DFT results

At the r2SCAN+rVV10 level, trigonal RbCs₂Sb₂Br₉ (P3̄m1) shows an elastic constant (C11) of 25.5 GPa, an elastic constant (C12) of 10.5 GPa, an elastic constant (C13) of 10.0 GPa, an elastic constant (C33) of 30.5 GPa, an elastic constant (C44) of 8.6 GPa and an elastic constant (C14) of 0.4 GPa.

At the r²SCAN level, tetragonal Ga₅ScCa₄ (P4/mmm) shows a permittivity at 633 nm (ε1) of -6.1 and a permittivity at 633 nm (ε2) of 17.

At the r2SCAN+U level, cubic PuMgRa₂O₆ (Fm3̄m) shows a field gradient Vzz (Ra) of 2.09 ×10²¹ V/m², a field gradient's asymmetry (Ra) of 0.01, a field gradient Vzz (Mg) of 0.011 ×10²¹ V/m², a field gradient's asymmetry (Mg) of 0.27, a quadrupole coupling size (Mg) of 0.054 MHz and a highest NQR line (Mg) of 0.016 MHz.

According to r²SCAN, Ti6PdZn (Pm-3) has a shear modulus of 50.6 GPa, a Young's modulus of 134 GPa, a Poisson ratio of 0.32, a density of 5.92 g/cm³, a hydrostatic bulk modulus of 127 GPa and a universal anisotropy index of 0.21.

According to r²SCAN, tetragonal ZnRh₉Ti₂ (P4/mmm) has a states at the Fermi level per eV per atom of its element (Ti 3d) of 0.74, a states at the Fermi level per eV per atom of its element (Rh 4d) of 0.90 and a states at the Fermi level per eV per atom of its element (Zn 3d) of 0.032.

At the r²SCAN level, Y3Cu2Ga (P-3m1) shows a states at the Fermi level per eV per atom of its element (Y 4d) of 0.70, a states at the Fermi level per eV per atom of its element (Cu 3d) of 0.095, a states at the Fermi level per eV per atom of its element (Ga 4s) of 0.024 and a states at the Fermi level per eV per atom of its element (Ga 4p) of 0.33.

At the r²SCAN level, cubic CrCu₁₃Si₃S₁₆ (P4̄3n) shows a formation energy of -0.53 eV per atom.

At the r²SCAN level, orthorhombic Cr₂TaB₄ (Immm) shows a formation energy of -0.55 eV per atom.

At the r²SCAN level, Pu2Pt4GaSi3 (P-4m2) shows a formation energy of -1.02 eV per atom.

According to r²SCAN, cubic MgSr₇ (Fm3̄m) has a nearest neighbours (Sr–Mg) of 4.19 Å and a nearest neighbours (Sr–Sr) of 4.19 Å.

At the r²SCAN level, LaCoN3 (C2/m) shows an electrons per atom (filled shells, La 5d) of 1.5, a band centre from the valence band top (filled shells, La 5d) of -3.21 eV, an electrons per atom (filled shells, La 4f) of 0.2, a band centre from the valence band top (filled shells, La 4f) of -2.28 eV, an electrons per atom (filled shells, Co 3d) of 7.5 and a band centre from the valence band top (filled shells, Co 3d) of -1.93 eV.

At the r²SCAN level, rhombohedral Al₃Co₁₄Pr₂ (R3̄m) shows an electrons per atom (filled shells, Pr 5d) of 2.6, a band centre from the Fermi level (filled shells, Pr 5d) of -2.60 eV, an electrons per atom (filled shells, Co 3d) of 7.8, a band centre from the Fermi level (filled shells, Co 3d) of -2.66 eV, an electrons per atom (filled shells, Al 3p) of 2.6 and a band centre from the Fermi level (filled shells, Al 3p) of -3.74 eV.

According to r²SCAN, monoclinic Pd₈As₂Te (C2/m) has a field gradient Vzz (As) of -3.49 ×10²¹ V/m², a field gradient's asymmetry (As) of 0.83, a quadrupole coupling size (As) of 26.3 MHz, a highest NQR line (As) of 14.6 MHz, a field gradient Vzz (Te) of 5.62 ×10²¹ V/m² and a field gradient's asymmetry (Te) of 0.51.

According to r²SCAN, BaIrSi2 (C2221) has a volume of 20.4 Å³ per atom.

According to r²SCAN, trigonal ZrYSbO₆ (P3̄1c) has an electrons per atom (filled shells, Y 4d) of 1.0, a band centre from the valence band top (filled shells, Y 4d) of -2.38 eV, an electrons per atom (filled shells, Zr 4d) of 1.7, a band centre from the valence band top (filled shells, Zr 4d) of -2.76 eV, an electrons per atom (filled shells, Sb 5s) of 0.7 and a band centre from the valence band top (filled shells, Sb 5s) of -7.24 eV.

At the r2SCAN shifted to the HSE06 gap level, orthorhombic Si (P222₁) shows a calculated onset above band gap of 0.52 eV, an onset of direct absorption at 10 per μm of 2.64 eV, a direct absorption at 589 nm of 4.1 per μm and an efficiency of an ideal solar cell 0.5 μm thick by direct absorption of 16.4 %.

At the r²SCAN level, tetragonal MgSc₂YC (P4/mmm) shows a bulk modulus of 81 GPa.

At the r²SCAN level, trigonal Cu₂LaP₂ (P3̄m1) shows an electrons per atom (filled shells, La 5d) of 2.2, an electrons per atom (filled shells, La 4f) of 0.2, a band centre from the Fermi level (filled shells, La 4f) of -1.66 eV, an electrons per atom (filled shells, Cu 3d) of 9.7, a band centre from the Fermi level (filled shells, Cu 3d) of -2.98 eV and an electrons per atom (filled shells, P 3p) of 4.0.

According to r²SCAN, K3Th2NpN6 (C2/m) has a nearest neighbours (Np–N) of 2.15 Å, a nearest neighbours (Th–N) of 2.45 Å and a nearest neighbours (K–N) of 2.90 Å.

At the r²SCAN level, 99Ru Mössbauer spectroscopy of orthorhombic Ru₃Fe (Pmmn) shows a mean isomer shift against Ru metal of 0.03 mm/s.

At the r2SCAN+U level, triclinic FeMgF₆ (P1̄) shows a formation energy of -2.74 eV per atom.

At the r2SCAN + SOC level, HfRuIrAl (F-43m) shows a valence split off energy of 0.31 eV, a valence spin splitting of 32 meV, a conduction spin splitting of 0.00 meV and a conduction spin splitting coefficient α of 0.33 eV Å.

According to r2SCAN+rVV10, LaThN2I (P21/m) has a hole mass (along b) of 0.66 m_e and a hole mass (along c) of 2.6 m_e.

At the r2SCAN+rVV10 level, orthorhombic TaCs₅S₄Br₂ (Amm2) shows an electron mass (along c) of 0.85 m_e, an electron mass (along b) of 2.4 m_e and an electron mass (along a) of 4.6 m_e.

According to r²SCAN, tetragonal Al₄Pt₃PdSr₂ (P4̄m2) has a mean Bader charge (Sr) of 1.41 e, a mean Bader charge (Pd) of -1.44 e, a mean Bader charge (Pt) of -2.79 e and a mean Bader charge (Al) of 1.75 e.

According to r²SCAN, tetragonal Ga₁₆Co₃Ho₄ (P4/mmm) has an electrons per atom (filled shells, Ga 4p) of 2.0 and a band centre from the Fermi level (filled shells, Ga 4p) of -3.59 eV.

According to r2SCAN+rVV10, triclinic PtN₂H₆Cl₂ (P1̄) has a calculated least direct gap with spin-orbit coupling of 1.88 eV.

At the r2SCAN+U+rVV10 level, monoclinic CoMgRbCl₅ (C2/c) shows a mean Bader charge (Rb) of 0.87 e, a mean Bader charge (Mg) of 1.75 e, a mean Bader charge (Co) of 1.24 e and a mean Bader charge (Cl) of -0.77 e.

According to r2SCAN+U, trigonal PuYPbO₆ (P3̄1c) has a volume of 16.1 Å³ per atom.

According to r²SCAN, trigonal YGd₂N₃ (P3̄m1) has a site moments (Gd) of 6.92 μB.

According to r²SCAN, orthorhombic ZnNb₄ (Fmmm) has an absorption of a small sphere in water (400 to 700 nm) of 14 μm²/μm³ and an absorption of a small sphere in water (700 to 1350 nm) of 3.8 μm²/μm³.

According to r2SCAN+U, Sr2AlMoO6 (I4/mmm) has a bulk over shear modulus of 1.92, a longitudinal sound speed of 7.45 km/s, a transverse sound speed of 4.13 km/s, a mean sound speed of 4.60 km/s, a Debye temperature of 605 K and a minimum lattice thermal conductivity of 1.7 W/(m K).